formula; case; theory; remark; result
Si(111) with a full layer of H, one on each top Si atom; etch step (*Si)SiBr3 + Br2(g) → *SiBr + SiBr4(g) (Br2 breaking the last Si-Si back bond), 1.15 nm² cell; HSE06-D3(BJ)//r2SCAN+rVV10 with a ωB97M-V cluster correction; not checked against measurements; "adsorption energy of the reactant in the initial state, negative when bound -0.40 eV; reaction energy from the separated reactants to the separated products -2.29 eV; energy of the adsorbed product state with respect to the separated reactants -2.71 eV; E_des(product) 0.42 eV"
amorphous SiO2 with a free OH coverage of 1.4 per nm²; ligand transfer O* + SO2Cl2 → O-SO2Cl* + Cl*, which hands Cl to a top Si atom (originally bonded to 4 O), 1.45 nm² cell; rev-vdW-DF2//r2SCAN+rVV10; "not checked against measurements; one patch of a glass that a learned potential made; the site is in a strained three-membered ring; the surface is metastable, as it has a lower form"; "adsorption energy of the reactant in the initial state, negative when bound -0.53 eV; reaction energy from the separated reactants to the product -1.15 eV; reaction energy relative to the separated reactants, at the most favorable site found -1.30 eV"
β-Si3N4(0001) terminated with 6.0 NH2 and 6.0 NH groups per nm²; "reaction N-SiH2I* + NH2 → N-SiH2(NH2)* + I (ligand's substitution by a radical; following N-H* + SiH2I2 → N-SiH2I* + HI; the grafted Si is bonded to one NH of the surface), 1.50 nm² cell"; HSE06-D3(BJ)//r2SCAN+rVV10; not checked against measurements; "pre-reaction adsorption energy (negative = energetically favorable) -0.12 eV; reaction energy from separated reactants to separated products -0.85 eV"
fluorinated monoclinic HfO2(-111), with 18.3 F per nm²; "ligand transfer F* + BCl3 → Cl* + BFCl2, which hands Cl to a top Hf atom (originally bonded to 5 F and 3 O; already with 2 Cl in place of as many F; already 2.8 Å from its original site), 1.31 nm² cell"; rev-vdW-DF2//r2SCAN+rVV10; "not checked against measurements; the starting surface has a lower form; the surface is metastable, as it has a lower form"; "adsorption energy of the reactant in the initial state, negative when bound -0.47 eV; reaction energy from the separated reactants to the separated products, in the surface's lowest form found -0.39 eV"
otherwise H-passivated Si(001)-2×1 surface; reaction GeCl4(g) → GeCl3* + Cl* (dissociative adsorption) at neighbouring atoms of two dimers in one row (bare Ge and bare Ge), 2.36 nm² cell; r2SCAN+rVV10; not checked against measurements; "ΔE_ads before reaction (negative if bound) -0.37 eV; reaction energy relative to the separated reactants -2.67 eV"
RuO2(110) surface, no adsorbates or surface termination groups; reaction SiMe3(NMe2) → SiMe3* + NMe2* (dissociative adsorption), 1.18 nm² cell; RPBE//r2SCAN+rVV10; "not checked against measurements; its electronic state is in doubt; r2SCAN+rVV10's magnetism here may be an artefact"; "ΔE_ads before reaction (negative if bound) 0.43 eV; reaction energy relative to the separated reactants -0.91 eV"
β-Ga2O3(010) without adsorbates; reaction HfCl4 → HfCl3* + Cl* (dissociative adsorption), 1.37 nm² cell; r2SCAN+rVV10; not checked against measurements; "ΔE_ads before reaction (negative if bound) -3.89 eV; reaction energy relative to the separated reactants -4.08 eV; reaction energy relative to the separated reactants, product at the best site found -4.58 eV"
GaN(0001):H; "reaction NH3(g) + H* → NH2* + H2(g) (exchange with a surface group; the molecule's H atom bonds to the surface group's H atom, and the rest of the molecule stays on the surface) at a surface Ga atom, H on three top atoms in four, 1.05 nm² cell"; RPBE//r2SCAN+rVV10; not checked against measurements; "ΔE_ads before reaction (negative if bound) -1.22 eV; reaction energy from separated reactants to separated products -0.06 eV; pre-desorption reaction energy, from separated reactants to adsorbed products -0.02 eV; energy required to desorb the gaseous product -0.04 eV"
otherwise H-passivated Ge(001)-2×1 surface; reaction Si3H8(g) → SiH(SiH3)2* + H* (dissociative adsorption) at the two atoms of one dimer (bare Ge and bare Ge), 2.56 nm² cell; RPBE//r2SCAN+rVV10; not checked against measurements; "ΔE_ads before reaction (negative if bound) 0.40 eV; reaction energy relative to the separated reactants -0.86 eV"